RbKTiMoN₄ (No. 29) by r2SCAN → mean atomic volume 17.6 A^3/atom
FeCo₂Ni₃Pt₃ (No. 5) by r2SCAN → mean atomic volume 12.5 A^3/atom